Simulation summary

Calculations on Sr2CaSe3 (Cmcm) with PBEsol (remark: doubtful) yield an electron effective mass of 0.50 m_0.

With SevenNet-l3i5 (machine-learned potential), we obtain for CuAuSn8 (C222) (biaxially strained by +1.6% in the (010) plane, cell otherwise fixed) a strain energy E_s of 3.732 meV per atom and an average in-plane stress (σ_xx + σ_yy)/2 (tensile > 0) of 1.397 GPa.